DFT results

According to GGA-PBE, a two-dimensional crystal of WReO6 (remark: doubtful) has a ΔE_f of -1.74 eV/atom.